First-principles data

CrNi14Zn in P4/mmm was studied in r2SCAN meta-GGA, where its Js equals 0.38 T and its spin polarization at the Fermi level equals -67 %.